Relaxed structures from a DFT study of Sn at the coincidence interface of Ru(0001) with Ti-terminated TiN(111)

They can include metastable forms and reference structures, such as a clean host or a free molecule. Learned potentials proposed many of the starting structures, and made any amorphous part.

A slab (N39Ru96SnTi52, net moment 6.4 μB), relaxed in r2SCAN with the first 42 atoms held:
188
Lattice="10.8172 0 0 -5.4086 9.368 0 0 0 33.02" pbc="T T F"
N 9.146 0.509 12.517
N 1.241 1.209 12.483
N 4.123 1.935 12.506
N 7.038 2.648 12.53
N -0.829 3.342 12.506
N 2.091 4.081 12.517
N 4.997 4.837 12.53
N -2.904 5.509 12.53
N 5.836 7.718 12.506
N -2.106 8.404 12.517
N 0.021 6.216 12.559
N 2.923 7.017 12.559
N 0.777 9.129 12.559
Ti 0.005 0.037 13.664
Ti 2.873 0.724 13.664
Ti 5.772 1.468 13.702
Ti 8.705 2.208 13.712
Ti 0.844 2.865 13.664
Ti 3.782 3.613 13.712
Ti 6.649 4.331 13.696
Ti -1.25 5.003 13.702
Ti 1.758 5.74 13.688
Ti 4.608 6.523 13.702
Ti -3.357 7.173 13.712
Ti -0.503 7.863 13.688
Ti 2.466 8.76 13.688
Ru 1.241 1.209 15.93
Ru 3.972 1.2 15.915
Ru 6.758 1.179 15.923
Ru 9.415 1.167 15.922
Ru 2.525 3.518 15.922
Ru 5.323 3.512 15.897
Ru -0.117 3.578 15.915
Ru 8.022 3.593 15.897
Ru 3.865 5.813 15.923
Ru 6.602 5.89 15.897
Ru -1.492 6.002 15.923
Ru 5.276 8.216 15.915
Ru -2.811 8.309 15.922
Ru 1.175 5.907 16.024
Ru 2.613 8.171 16.024
Ru -0.067 8.285 16.024
Sn -0.006 6.246 4.25
Ti 10.809 0.005 6.492
Ti 2.905 0.731 6.5
Ti 5.814 1.444 6.501
Ti 8.728 2.165 6.499
Ti 0.816 2.913 6.489
Ti 3.736 3.619 6.5
Ti 6.656 4.33 6.498
Ti -1.25 5.06 6.515
Ti 1.647 5.777 6.519
Ti 4.57 6.494 6.498
Ti -3.312 7.208 6.489
Ti -0.419 7.925 6.518
Ti 2.473 8.637 6.494
N 4.563 0.261 7.622
N 7.48 0.963 7.615
N -0.422 1.689 7.609
N 2.485 2.413 7.609
N 5.4 3.132 7.615
N 8.304 3.835 7.62
N 0.41 4.568 7.636
N 3.338 5.294 7.623
N 6.239 6.016 7.611
N -1.672 6.732 7.637
N 1.243 7.457 7.64
N 4.151 8.178 7.613
N -3.752 8.891 7.608
Ti 9.141 0.487 8.821
Ti 1.239 1.212 8.813
Ti 4.153 1.926 8.828
Ti 7.064 2.65 8.825
Ti -0.845 3.367 8.835
Ti 2.086 4.094 8.833
Ti 4.986 4.817 8.826
Ti -2.92 5.522 8.834
Ti -0.003 6.252 8.839
Ti 2.912 6.974 8.841
Ti 5.821 7.695 8.822
Ti -2.089 8.418 8.832
Ti 0.817 9.139 8.842
N 10.809 0.006 10.064
N 2.905 0.73 10.068
N 5.81 1.45 10.082
N 8.721 2.163 10.074
N 0.824 2.892 10.065
N 3.739 3.621 10.075
N 6.65 4.33 10.079
N -1.256 5.044 10.085
N 1.663 5.776 10.093
N 4.575 6.498 10.08
N -3.328 7.209 10.071
N -0.423 7.933 10.093
N 2.484 8.655 10.085
Ti 4.563 0.242 11.338
Ti 7.468 0.97 11.33
Ti -0.428 1.68 11.321
Ti 2.483 2.418 11.321
Ti 5.387 3.137 11.321
Ti 8.314 3.834 11.328
Ti 0.416 4.569 11.333
Ti 3.329 5.304 11.336
Ti 6.246 6.022 11.323
Ti -1.667 6.721 11.331
Ti 4.151 8.183 11.332
Ti -3.743 8.895 11.321
Ti 1.242 7.454 11.36
Ru -0.113 2.003 18.044
Ru 2.601 1.983 18.045
Ru 6.647 4.332 18.031
Ru -4.181 9.01 18.045
Ru 5.324 1.984 18.055
Ru 8.02 2.008 18.055
Ru 1.228 4.332 18.074
Ru 3.948 4.305 18.056
Ru -1.475 4.361 18.056
Ru 2.587 6.647 18.111
Ru -2.844 6.682 18.056
Ru -0.135 6.691 18.111
Ru 5.275 6.652 18.056
Ru -1.461 9.025 18.073
Ru 1.264 9.026 18.11
Ru 3.949 9.007 18.073
Ru 1.239 1.209 20.157
Ru 3.947 1.216 20.169
Ru 6.659 1.222 20.175
Ru 9.357 1.213 20.168
Ru 2.592 3.543 20.168
Ru 5.301 3.547 20.166
Ru -0.122 3.551 20.169
Ru 7.999 3.557 20.166
Ru -1.484 5.896 20.176
Ru 1.231 5.887 20.196
Ru 3.949 5.875 20.176
Ru 6.641 5.889 20.166
Ru -2.825 8.238 20.168
Ru -0.115 8.245 20.196
Ru 2.6 8.231 20.196
Ru 5.299 8.227 20.169
Ru -0.113 1.991 22.329
Ru 2.588 1.988 22.329
Ru 5.294 1.99 22.333
Ru 8.002 1.992 22.333
Ru -1.468 4.334 22.333
Ru 1.236 4.329 22.33
Ru 3.94 4.328 22.333
Ru 6.645 4.333 22.321
Ru -2.824 6.678 22.332
Ru -0.118 6.674 22.333
Ru 2.59 6.672 22.333
Ru 5.292 6.674 22.333
Ru -4.174 9.019 22.329
Ru -1.471 9.019 22.33
Ru 1.238 9.019 22.333
Ru 3.945 9.018 22.33
Ru 1.236 1.209 24.47
Ru 3.94 1.21 24.47
Ru 6.645 1.211 24.467
Ru 9.35 1.209 24.469
Ru -0.116 3.55 24.47
Ru 2.588 3.551 24.469
Ru 5.294 3.552 24.468
Ru 7.996 3.552 24.467
Ru -1.47 5.893 24.467
Ru 1.236 5.892 24.472
Ru 3.942 5.893 24.467
Ru 6.645 5.892 24.467
Ru -2.82 8.237 24.469
Ru -0.117 8.236 24.472
Ru 2.589 8.236 24.472
Ru 5.294 8.236 24.47
Ru -0.117 1.99 26.514
Ru 2.59 1.992 26.514
Ru 5.295 1.993 26.515
Ru 7.998 1.992 26.515
Ru -1.47 4.331 26.515
Ru 1.236 4.333 26.513
Ru 3.943 4.332 26.515
Ru 6.646 4.333 26.514
Ru -2.82 6.673 26.515
Ru -0.116 6.676 26.512
Ru 2.588 6.672 26.512
Ru 5.296 6.673 26.515
Ru -4.17 9.015 26.514
Ru -1.466 9.017 26.513
Ru 1.24 9.016 26.513
Ru 3.942 9.016 26.513

A slab (N39Ru96SnTi52, net moment 6.5 μB), relaxed in r2SCAN with the first 42 atoms held:
188
Lattice="10.8172 0 0 -5.4086 9.368 0 0 0 33.02" pbc="T T F"
N 9.146 0.509 12.517
N 1.241 1.209 12.483
N 4.123 1.935 12.506
N 7.038 2.648 12.53
N -0.829 3.342 12.506
N 2.091 4.081 12.517
N 4.997 4.837 12.53
N -2.904 5.509 12.53
N 5.836 7.718 12.506
N -2.106 8.404 12.517
N 0.021 6.216 12.559
N 2.923 7.017 12.559
N 0.777 9.129 12.559
Ti 0.005 0.037 13.664
Ti 2.873 0.724 13.664
Ti 5.772 1.468 13.702
Ti 8.705 2.208 13.712
Ti 0.844 2.865 13.664
Ti 3.782 3.613 13.712
Ti 6.649 4.331 13.696
Ti -1.25 5.003 13.702
Ti 1.758 5.74 13.688
Ti 4.608 6.523 13.702
Ti -3.357 7.173 13.712
Ti -0.503 7.863 13.688
Ti 2.466 8.76 13.688
Ru 1.241 1.209 15.93
Ru 3.972 1.2 15.915
Ru 6.758 1.179 15.923
Ru 9.415 1.167 15.922
Ru 2.525 3.518 15.922
Ru 5.323 3.512 15.897
Ru -0.117 3.578 15.915
Ru 8.022 3.593 15.897
Ru 3.865 5.813 15.923
Ru 6.602 5.89 15.897
Ru -1.492 6.002 15.923
Ru 5.276 8.216 15.915
Ru -2.811 8.309 15.922
Ru 1.175 5.907 16.024
Ru 2.613 8.171 16.024
Ru -0.067 8.285 16.024
Sn 7.501 0.96 4.234
Ti 10.795 0.009 6.489
Ti 2.911 0.735 6.496
Ti 5.84 1.442 6.527
Ti 8.71 2.154 6.531
Ti 0.821 2.901 6.498
Ti 3.73 3.608 6.498
Ti 6.653 4.317 6.486
Ti -1.253 5.049 6.496
Ti 1.663 5.771 6.503
Ti 4.562 6.492 6.495
Ti -3.335 7.213 6.491
Ti -0.411 7.945 6.495
Ti 2.482 8.673 6.534
N 4.564 0.241 7.62
N -0.417 1.688 7.613
N 2.486 2.412 7.615
N 5.397 3.14 7.614
N 8.311 3.857 7.617
N 0.412 4.575 7.62
N 3.323 5.293 7.62
N 6.235 6.011 7.603
N -1.666 6.731 7.607
N 1.235 7.446 7.623
N 4.161 8.173 7.619
N -3.752 8.896 7.601
N 7.478 0.967 7.687
Ti 9.154 0.489 8.84
Ti 1.242 1.206 8.814
Ti 4.156 1.927 8.829
Ti 7.058 2.661 8.841
Ti -0.839 3.371 8.829
Ti 2.078 4.093 8.826
Ti 4.988 4.817 8.822
Ti -2.917 5.532 8.819
Ti -0.006 6.253 8.832
Ti 2.904 6.979 8.836
Ti 5.817 7.695 8.821
Ti -2.089 8.408 8.819
Ti 0.814 9.124 8.848
N -0.003 0.004 10.069
N 2.906 0.727 10.066
N 5.809 1.451 10.085
N 8.724 2.168 10.079
N 0.825 2.891 10.067
N 3.738 3.62 10.073
N 6.649 4.336 10.079
N -1.255 5.048 10.079
N 1.659 5.776 10.088
N 4.574 6.499 10.078
N -3.329 7.209 10.072
N -0.425 7.927 10.09
N 2.484 8.653 10.094
Ti 4.561 0.243 11.334
Ti 7.467 0.97 11.333
Ti -0.427 1.682 11.324
Ti 2.483 2.418 11.32
Ti 5.385 3.138 11.326
Ti 8.316 3.836 11.325
Ti 0.417 4.57 11.332
Ti 3.33 5.304 11.33
Ti 6.247 6.021 11.321
Ti -1.666 6.721 11.329
Ti 4.151 8.181 11.335
Ti -3.743 8.894 11.319
Ti 1.241 7.452 11.363
Ru -0.113 2.002 18.044
Ru 2.602 1.982 18.045
Ru 6.647 4.332 18.031
Ru -4.181 9.01 18.045
Ru 5.324 1.983 18.056
Ru 8.02 2.008 18.055
Ru 1.228 4.332 18.074
Ru 3.949 4.305 18.056
Ru -1.474 4.36 18.056
Ru 2.587 6.647 18.111
Ru -2.844 6.682 18.056
Ru -0.135 6.69 18.111
Ru 5.275 6.652 18.056
Ru -1.46 9.025 18.073
Ru 1.264 9.026 18.11
Ru 3.949 9.007 18.073
Ru 1.239 1.208 20.157
Ru 3.948 1.215 20.169
Ru 6.66 1.221 20.175
Ru 9.358 1.213 20.168
Ru 2.592 3.542 20.168
Ru 5.301 3.546 20.166
Ru -0.122 3.55 20.169
Ru 7.999 3.557 20.167
Ru -1.483 5.896 20.176
Ru 1.231 5.887 20.196
Ru 3.949 5.875 20.176
Ru 6.641 5.889 20.166
Ru -2.824 8.238 20.168
Ru -0.114 8.244 20.196
Ru 2.6 8.231 20.196
Ru 5.3 8.227 20.169
Ru -0.113 1.991 22.329
Ru 2.588 1.988 22.329
Ru 5.294 1.99 22.333
Ru 8.002 1.992 22.333
Ru -1.467 4.333 22.333
Ru 1.236 4.328 22.33
Ru 3.941 4.328 22.333
Ru 6.645 4.332 22.321
Ru -2.823 6.677 22.333
Ru -0.118 6.674 22.333
Ru 2.591 6.672 22.333
Ru 5.292 6.674 22.333
Ru -4.173 9.018 22.329
Ru -1.471 9.018 22.33
Ru 1.238 9.019 22.333
Ru 3.945 9.018 22.33
Ru 1.237 1.209 24.47
Ru 3.941 1.21 24.47
Ru 6.646 1.21 24.467
Ru 9.351 1.208 24.469
Ru -0.116 3.55 24.47
Ru 2.588 3.55 24.469
Ru 5.294 3.552 24.468
Ru 7.996 3.551 24.468
Ru -1.469 5.892 24.467
Ru 1.237 5.892 24.472
Ru 3.942 5.892 24.467
Ru 6.646 5.892 24.467
Ru -2.82 8.236 24.469
Ru -0.116 8.235 24.472
Ru 2.59 8.235 24.472
Ru 5.295 8.235 24.47
Ru -0.116 1.989 26.514
Ru 2.591 1.991 26.514
Ru 5.295 1.992 26.515
Ru 7.998 1.991 26.515
Ru -1.469 4.331 26.515
Ru 1.236 4.332 26.513
Ru 3.943 4.332 26.515
Ru 6.646 4.332 26.514
Ru -2.819 6.673 26.515
Ru -0.115 6.675 26.513
Ru 2.588 6.672 26.513
Ru 5.296 6.672 26.515
Ru -4.17 9.014 26.514
Ru -1.466 9.017 26.513
Ru 1.24 9.016 26.513
Ru 3.942 9.015 26.513

A slab (N39Ru96SnTi52, net moment 6.5 μB), relaxed in r2SCAN with the first 42 atoms held:
188
Lattice="10.8172 0 0 -5.4086 9.368 0 0 0 33.02" pbc="T T F"
N 9.146 0.509 12.517
N 1.241 1.209 12.483
N 4.123 1.935 12.506
N 7.038 2.648 12.53
N -0.829 3.342 12.506
N 2.091 4.081 12.517
N 4.997 4.837 12.53
N -2.904 5.509 12.53
N 5.836 7.718 12.506
N -2.106 8.404 12.517
N 0.021 6.216 12.559
N 2.923 7.017 12.559
N 0.777 9.129 12.559
Ti 0.005 0.037 13.664
Ti 2.873 0.724 13.664
Ti 5.772 1.468 13.702
Ti 8.705 2.208 13.712
Ti 0.844 2.865 13.664
Ti 3.782 3.613 13.712
Ti 6.649 4.331 13.696
Ti -1.25 5.003 13.702
Ti 1.758 5.74 13.688
Ti 4.608 6.523 13.702
Ti -3.357 7.173 13.712
Ti -0.503 7.863 13.688
Ti 2.466 8.76 13.688
Ru 1.241 1.209 15.93
Ru 3.972 1.2 15.915
Ru 6.758 1.179 15.923
Ru 9.415 1.167 15.922
Ru 2.525 3.518 15.922
Ru 5.323 3.512 15.897
Ru -0.117 3.578 15.915
Ru 8.022 3.593 15.897
Ru 3.865 5.813 15.923
Ru 6.602 5.89 15.897
Ru -1.492 6.002 15.923
Ru 5.276 8.216 15.915
Ru -2.811 8.309 15.922
Ru 1.175 5.907 16.024
Ru 2.613 8.171 16.024
Ru -0.067 8.285 16.024
Sn 5.402 3.124 4.232
Ti 10.809 0.004 6.491
Ti 2.92 0.74 6.489
Ti 5.813 1.47 6.529
Ti 8.714 2.173 6.488
Ti 0.825 2.898 6.495
Ti 3.759 3.607 6.528
Ti 6.632 4.316 6.527
Ti -1.257 5.062 6.497
Ti 1.65 5.77 6.502
Ti 4.571 6.478 6.489
Ti -3.331 7.209 6.495
Ti -0.414 7.931 6.502
Ti 2.482 8.653 6.5
N 4.564 0.24 7.619
N 7.487 0.965 7.62
N -0.427 1.691 7.601
N 2.484 2.406 7.614
N 8.321 3.848 7.614
N 0.406 4.573 7.62
N 3.319 5.304 7.618
N 6.234 6.021 7.616
N -1.667 6.734 7.62
N 1.242 7.451 7.623
N 4.152 8.173 7.607
N -3.747 8.895 7.602
N 5.4 3.132 7.683
Ti 9.144 0.491 8.819
Ti 1.24 1.208 8.812
Ti 4.146 1.919 8.842
Ti 7.074 2.646 8.841
Ti -0.837 3.37 8.823
Ti 2.08 4.093 8.827
Ti 4.983 4.828 8.841
Ti -2.918 5.529 8.828
Ti -0.003 6.252 8.833
Ti 2.906 6.979 8.83
Ti 5.815 7.696 8.82
Ti -2.09 8.41 8.822
Ti 0.822 9.135 8.836
N 10.809 0.006 10.066
N 2.903 0.725 10.069
N 5.812 1.447 10.085
N 8.727 2.165 10.075
N 0.824 2.89 10.066
N 3.736 3.62 10.078
N 6.652 4.333 10.082
N -1.252 5.046 10.079
N 1.66 5.778 10.088
N 4.572 6.503 10.082
N -3.331 7.21 10.072
N -0.423 7.929 10.088
N 2.486 8.657 10.087
Ti 4.564 0.24 11.336
Ti 7.468 0.968 11.333
Ti -0.429 1.68 11.319
Ti 2.482 2.419 11.323
Ti 5.387 3.137 11.325
Ti 8.316 3.836 11.326
Ti 0.416 4.569 11.332
Ti 3.327 5.304 11.334
Ti 6.248 6.023 11.325
Ti -1.666 6.72 11.33
Ti 4.152 8.182 11.331
Ti -3.743 8.896 11.319
Ti 1.241 7.454 11.358
Ru -0.113 2.003 18.044
Ru 2.601 1.983 18.045
Ru 6.647 4.332 18.031
Ru -4.181 9.01 18.045
Ru 5.324 1.983 18.055
Ru 8.02 2.008 18.056
Ru 1.228 4.332 18.074
Ru 3.948 4.305 18.056
Ru -1.475 4.36 18.056
Ru 2.587 6.647 18.111
Ru -2.844 6.682 18.056
Ru -0.136 6.691 18.111
Ru 5.274 6.652 18.056
Ru -1.461 9.025 18.073
Ru 1.264 9.026 18.11
Ru 3.949 9.007 18.073
Ru 1.239 1.209 20.157
Ru 3.947 1.216 20.169
Ru 6.659 1.222 20.175
Ru 9.357 1.214 20.168
Ru 2.592 3.543 20.168
Ru 5.301 3.547 20.166
Ru -0.122 3.551 20.169
Ru 7.999 3.558 20.166
Ru -1.484 5.896 20.176
Ru 1.23 5.887 20.196
Ru 3.949 5.875 20.175
Ru 6.641 5.889 20.166
Ru -2.825 8.238 20.168
Ru -0.115 8.245 20.196
Ru 2.6 8.231 20.196
Ru 5.299 8.228 20.169
Ru -0.113 1.991 22.329
Ru 2.588 1.988 22.329
Ru 5.294 1.99 22.333
Ru 8.002 1.992 22.333
Ru -1.468 4.334 22.333
Ru 1.236 4.329 22.33
Ru 3.94 4.328 22.333
Ru 6.645 4.333 22.321
Ru -2.824 6.678 22.333
Ru -0.118 6.674 22.333
Ru 2.59 6.672 22.333
Ru 5.292 6.674 22.333
Ru -4.174 9.019 22.329
Ru -1.471 9.019 22.33
Ru 1.238 9.019 22.333
Ru 3.945 9.018 22.33
Ru 1.236 1.21 24.47
Ru 3.94 1.211 24.47
Ru 6.645 1.211 24.467
Ru 9.35 1.209 24.469
Ru -0.117 3.55 24.47
Ru 2.588 3.551 24.469
Ru 5.294 3.552 24.468
Ru 7.996 3.552 24.467
Ru -1.47 5.893 24.467
Ru 1.236 5.892 24.472
Ru 3.942 5.893 24.467
Ru 6.645 5.892 24.467
Ru -2.82 8.237 24.469
Ru -0.117 8.236 24.472
Ru 2.589 8.236 24.472
Ru 5.294 8.236 24.47
Ru -0.117 1.99 26.514
Ru 2.59 1.992 26.514
Ru 5.294 1.994 26.515
Ru 7.998 1.992 26.515
Ru -1.47 4.332 26.515
Ru 1.236 4.333 26.513
Ru 3.942 4.332 26.515
Ru 6.646 4.333 26.514
Ru -2.82 6.674 26.515
Ru -0.116 6.676 26.513
Ru 2.588 6.673 26.513
Ru 5.296 6.673 26.515
Ru -4.17 9.015 26.514
Ru -1.467 9.018 26.513
Ru 1.24 9.017 26.513
Ru 3.942 9.016 26.513
